DFT results

r²SCAN+rVV10 predicts that the (2×2) phase of oxygen on Ru(0001) (0.25 monolayer, threefold hcp sites) after chlorine adsorption to a coverage of 7.9 atoms nm⁻² (A = 1.01 nm² per surface cell) (remark: from a provisional projection) has an average ICOHP of intact back bonds to O and Ru before modification, for surface Ru that bonds to 1 added Cl of -1.64 eV and an average ICOHP of intact back bonds to O and Ru after modification, for surface Ru bonded to 1 added Cl of -1.59 eV.